DFT results

## Cd3STe2 [P1]
HSE results
computed E_g: 0.96 eV